DFT results

Crystal & Space group & Theory & Remark & Mixing enthalpy with respect to P-3 BaTiP$_{2}$S$_{8}$ and P-3 BaTiAs$_{2}$S$_{8}$ [meV atom⁻¹] \\
\hline
trigonal BaTiAsPS$_{8}$ & P3, #143 & WC & doubtful: it includes the strain energy of another functional's geometry & 1.040 \\